Calculated properties

Within DFT (r2SCAN), the La(Hf)–W(Hf) pair in hafnium zirconate (HfZrO4) (Pc) (polar o-phase, (001) planes stacked Hf/Zr/Hf/Zr, q = +1) is found to have a Bader atomic charge at a single O site (distance to defect centre: 1.0 Å) of -1.11 e, a Bader atomic charge at a single O site (distance to defect centre: 2.2 Å) of -1.30 e, a mean Bader charge on the 2 O atoms in the lower-valued of 2 groups at 2.5 Å from the defect centre of -1.27 e, a partial charge q from Bader analysis of one O atom 2.5 Å away from the defect center, the higher in signed value of 2 types there of -1.23 e, a Bader atomic charge at a single O site (distance to defect centre: 2.6 Å) of -1.30 e and a 2-atom average of the O net atomic charge (Bader) at 3.1 Å from the defect center of -1.33 e.

Within HSE06 on r2SCAN geometries, an In atom (bonded to 6 O; 3.67 Å from the defect) at an O vacancy holding one H (charge +1; as H on metal; the missing O was bonded to 2 Ga and 1 Zn; nearest metals Ga at 1.8 Å, Ga at 1.9 Å, Zn at 2.2 Å, Ga at 2.9 Å and Zn at 3.4 Å) in amorphous In-Ga-Zn oxide (In:Ga:Zn = 1:3:2) (remark: such values missed their lab check, which had only other elements; a learned potential made the glass) is found to have a C_Q (e²qQ/h) of ¹¹⁵In of 134 MHz.

SiH2F2* on Si/Ti-terminated Ti5Si3(0001) was studied in optB88-vdW//rev-vdW-DF2 (remark: the same calculation in rev-vdW-DF2 missed its lab check on binding energies; the program warned about an electronic state), where its ΔG_ads (harmonic approximation, 200 °C, 10 Pa) equals -0.96 eV, its ΔG_ads (harmonic approximation, 300 °C, 10 Pa) equals -0.69 eV and its ΔG_ads (harmonic approximation, 400 °C, 10 Pa) equals -0.42 eV.

Within harmonic transition-state theory on RPBE//rev-vdW-DF2, POF3* dissociation to PF3* + O* at the (111) surface of platinum (remark: the barrier may be too low, as DFT didn't follow the whole path) is found to have a log10(k_rev/s⁻¹) at 300 °C, per site at unit coverages of 6.4 and a log10 of the reaction probability per incident gas molecule at 300 °C of -16.3.

Within PBE0-D3(BJ)/SMD//B3LYP-D4 with no outer waters, the aqueous conversion of [MoO2(C2HO4)(C2H2O4)(C2O4)]⁻ (distorted octahedral, singlet, ligand bound by 4 carboxyl O, protonated at carboxyl O ×3) to [MoO2(C2HO4)3(H2O)]⁻ (octahedral, singlet, ligand bound by 3 carboxyl O, protonated at carboxyl O ×3) (balanced by liquid water; ligand, in any protonation state: oxalate) (remark: not checked against measurements) is found to have a standard free energy change ΔG° at 25 °C of 16.0 kJ/mol.

Within RPBE on r2SCAN geometries, Ir(N) in trigonal tantalum heminitride (Ta2N) (P-31m) (most favorable crystallographically distinct site) (remark: not checked against measurements) is found to have a solution energy of Ir relative to bulk Ir and N2 of 6.29 eV.

Within HSE06 ΔSCF on r2SCAN geometries, the In(Cd)–V(Te) pair in cubic cadmium(II) telluride (charge -1, atom: Te with 3 Cd at 2.80 to 2.83 Å and 1 In at 3.10 Å, 3.1 Å from the defect) (remark: such values missed their lab check, which had only other elements) is found to have a Te 3d binding energy shift with respect to the pristine bulk of -0.52 eV.

Within hybrid DFT (HSE06), the Al(Y)–Al(Y) pair in cubic yttrium sesquioxide (Ia-3) (charge -1, spin 1/2, on the Y site with 6 O at a mean 2.28 Å and the Y site with 6 O at a mean 2.28 Å, about C1 symmetry, nucleus: Y with 6 O at 2.21 to 2.41 Å, with the most spin) (remark: hardly checked against measurements for such a metal; the orbital term is left out, and may be large; the isotropic part lacks core polarization) is found to have an isotropic HFCC of ⁸⁹Y of -48.1 MHz and a ⁸⁹Y uniaxial hyperfine constant (A∥ − a_iso)/2 of -4.11 MHz.

The Nb–vacancy pair moving on the Zr sublattice in B1 zirconium(III) nitride (path: the lowest for long-range travel) was studied in DFT (PBEsol) (remark: a rival form or path lies close; not checked against measurements), where its ΔV_m (> 0 if the migration barrier rises under compression) equals 7.7 Å³, its strain derivative of the migration barrier for biaxial strain in the (001) plane (tensile positive), minimum over orientations equals -359 meV/%, its strain derivative of the migration barrier for biaxial strain in the (001) plane (tensile positive), maximum over orientations equals -135 meV/%, its lower limit over orientations of the slope of hopping barrier versus tensile strain, uniaxial loading along [100] equals -150 meV/% and its largest (most positive) strain coefficient of the migration energy among orientations, under uniaxial tension along [100] equals 38 meV/%.

A Zn atom (bonded to 4 O; 3.74 Å from the defect) at interstitial H (charge -1; as a hydroxyl; nearest metals Zn at 2.3 Å, Zn at 2.7 Å, Zn at 2.7 Å, Ga at 2.8 Å and In at 2.8 Å) in a-In–Ga–Zn–O with cation ratio In:Ga:Zn = 1:1:4 was studied in DFT (r2SCAN) (remark: not checked against measurements; a learned potential made the glass; metals trap two of the electrons, and in HSE06 such forms are almost never as stable as charge +1; includes a lasting rearrangement of the glass; without the cell's charged background, about 0.2 eV higher per unit of positive charge; with the core hole its sign may differ), where its initial-state ΔBE(Zn 1s) vs. the Zn mean in the defect-free film equals 0.18 eV and its initial-state chemical shift of the Zn 1s XPS binding energy from the same atom's defect-free value equals 0.27 eV.

the cyclo[CH2CH2CH2CH2CH2CH] surface species on iridium (100) was studied in RPBE//rev-vdW-DF2 (remark: the same calculation in rev-vdW-DF2 missed its lab check), where its ΔE_form (ref. CH4(g) and H2(g)) equals 5.62 eV.

O on C's site next to Si on C's site in 4H-SiC (P63mc) (in its lowest form at each charge) was studied in DD-r2SCAN (remark: not checked against measurements), where its relaxation volume ΔV_rel of the 0 charge state equals 17.1 Å³, its formation energy sensitivity to equibiaxial tensile strain in the (001) plane for the defect with charge 0, ∂E_form/∂ε equals -403 meV/%, its strain derivative of the defect formation energy for uniaxial stress along [100] (tensile strain positive), charge state 0, minimum over defect orientations equals -251 meV/% and its dE_f/dε for uniaxial stress ∥ [100] (ε > 0 in tension, q = 0, max. over orientations) equals 7 meV/%.

Within RPBE//r2SCAN+rVV10, the reaction As4(g) → As4* (adsorption of a growth species) on bare A face of GaAs(111) reconstructed with 2×2 periodicity (surface supercell of 1.66 nm²) (remark: not checked against measurements) is found to have an adsorbate binding energy E_b (negative if bound) of 0.16 eV.

Mg on Hf's site next to a vacancy of O in monoclinic HfO2 (P21/c) (on the O site with 3 Hf neighbours at a mean 2.08 Å, net spin 1 μB at charge +1 and 0 μB at charge 0) was studied in HSE06 + one-dimensional multiphonon theory (remark: one charge is never the lowest (negative U); the host also self-traps holes; from an extrapolated curve; near or past the s-wave limit, so it only shows fast capture; such values missed their lab check badly, and real capture can be far faster), where its direct multiphonon hole capture cross-section at 300 K, charge state 0 equals 1.1e-14 cm², its direct multiphonon hole capture cross-section at 150 K, charge state 0 equals 1e-14 cm², its direct multiphonon hole capture cross-section at 450 K, charge state 0 equals 1.1e-14 cm², its direct multiphonon rate coefficient for hole capture at T = 300 K into the defect with initial charge q = 0 equals 7.2e-08 cm³/s and its E_a(σ_p) near 300 K, q = 0 before capture equals 0.00 eV.

Within HSE06 on r2SCAN geometries, an O atom (bonded to 2 Ga and 1 Zn; 3.81 Å from the defect) at interstitial H (charge +1; as a hydroxyl; nearest metals Ga at 2.3 Å, Zn at 2.4 Å, Ga at 2.5 Å, Ga at 2.5 Å and Zn at 2.6 Å) in amorphous gallium zinc oxide with an atomic Ga:Zn ratio of 2:1 (remark: such values missed their lab check; a learned potential made the glass) is found to have an oxygen-17 quadrupolar coupling C_Q of 5.46 MHz.

the reaction Ru(dmbd)(CO)3* → Ru(CO)3* + dmbd* on Ru(10-15) precovered with 11.8 H per nm² (1.69 nm² cell, dmbd: 2,3-dimethylbutadiene) was studied in r2SCAN+rVV10//rev-vdW-DF2 (remark: the same calculation in rev-vdW-DF2 missed its lab check on clean surfaces' barriers; DFT didn't follow the whole path), where its transition-state energy relative to the gas-phase reactant equals -2.73 eV.

An O atom (bonded to 1 In, 1 Ga and 1 Zn; 2.31 Å from the defect) at interstitial H (charge +1; as a hydroxyl; nearest metals In at 2.6 Å, In at 2.7 Å, In at 2.7 Å, Zn at 2.9 Å and Ga at 2.9 Å) in a-In–Ga–Zn–O with cation ratio In:Ga:Zn = 5:1:6 was studied in HSE06 on r2SCAN geometries (remark: such values missed their lab check; a learned potential made the glass; includes a lasting rearrangement of the glass), where its oxygen-17 quadrupolar coupling C_Q equals 4.39 MHz.

Be(Mg) in orthorhombic MgO2Zn (Pmc21) (ordered alloy, elemental reference states for all atomic chemical potentials) was studied in rev-vdW-DF2 with HSE06 band edges (remark: not checked against measurements), where its formation energy for E_F in the middle of the band gap equals 0.13 eV and its favored charge state for the Fermi level at the gap center equals 0.00 e.

Within rev-vdW-DF2, one Sc atom replacing one Al atom 1.1 Å under the Al-terminated (110) face of Al3Ti is found to have a vertical offset of Sc above the highest atoms of the clean substrate of -1.22 Å, a Sc displacement from the ideal lattice site of 0.12 Å, a r(Sc–nearest Ti) of 2.77 Å, a r(Sc–nearest Al) of 2.85 Å, a Sc Bader charge of 1.04 e and a maximum displacement of the host atoms of 0.09 Å.

Within PBEsol on r2SCAN geometries, Be diffusion via vacancies in cubic copper (Cu) (Fm-3m) (substitutional on the Cu site, paired with V_Cu) (remark: the same calculation in r2SCAN missed its lab check on differences between solutes) is found to have an activation energy of diffusion with equilibrium vacancies of 1.87 eV and an E_a for diffusion at constant c_v of 0.62 eV.

The reaction Si-O + HF → Si-F + H-O of one molecule with one Si-O bond in non-crystalline CaMgSi2O6 (attack at the Si of one SiO4 unit, 1.65 Å bond taken as typical, leaving O shared by 2 Si with a bridging angle of 121°) was studied in r2SCAN+rVV10 (remark: a learned potential made the glass; other bonds change too), where its zero-point vibrational energy correction for the pre-reactive complex with respect to the separated molecule and glass equals 0.06 eV and its zero-point energy correction to the reaction energy (relative to the free gas and the empty glass) equals 0.12 eV.

a single Au adatom at a B step (with a triangular microfacet) of Zn(0001) was studied in r2SCAN+rVV10 (remark: this method missed its lab check on metal adatoms; the adatom is metastable, as it's lower once it enters or rearranges the surface), where its adsorption energy at the base of the step, with respect to an isolated atom (negative means binding) equals -3.746 eV.

V(Si) in tetragonal hafnium(IV) silicate (HfSiO4) (I41/amd) (charge +2, spin 2, about Cs symmetry, nucleus: O with 1 Si at 1.65 Å and 2 Hf at 2.15 to 2.25 Å, 2.59 Å from the atom with the most spin) was studied in PBEsol on HSE06 geometries (remark: a lower, rearranged state exists; the state is in doubt), where its isotropic ¹⁷O HFCC equals -3.29 MHz, its electron–nuclear dipolar coupling constant T for ¹⁷O (A∥ = A_iso + 2T) equals 5.47 MHz, its ¹⁷O C_Q equals -1.81 MHz and its ∫(ρ↑ − ρ↓) dV over the atom's Voronoi cell equals 0.265 electrons.

A surface Ru atom (bonded to 6 Al and 4 Ru, and to 2 C and Co of the adsorbate; 0.2 Å above the adsorbate-free surface's top heavy atom; one of 2 alike) beside intact adsorbed CoCp2 on pristine RuAl (110) facet (adsorption density 1.00 nm⁻²) was studied in RPBE ΔSCF on r2SCAN+rVV10 geometries (remark: its lab check passed, but had no case like this; partly dissociated, with a bond stretched by over 18%; may be in another magnetic state; at best metastable, as a reacted form is lower), where its Ru 3d5/2 BE shift from the substrate signal equals 0.34 eV.